DFT results

1. 180° wall between polar domains on the (101̄0) plane of wurtzite Al₀.₅₈₃In₀.₄₁₇N, zigzag-type IDB*, one random solid-solution snapshot, N = 216 sites: HSE06 on r2SCAN+rVV10 geometries (remark: not checked against measurements; the path didn't fully converge) average activation energy per unit wall area for moving a flat domain wall by one step 523 mJ/m²
2. (010)-oriented 180° domain boundary in polar orthorhombic Hf₀.₉₁₇La₀.₀₄₂Ta₀.₀₄₂O₂, space group Pca2_1, tetragonal component conserved, polar layers matched across the boundary, one sample of random alloy disorder on 216 sites: HSE06 on r2SCAN+rVV10 geometries (remark: not checked against measurements) mean barrier for the wall to move one step, held flat (with oxygen staying in its cation tetrahedron) 92 mJ/m²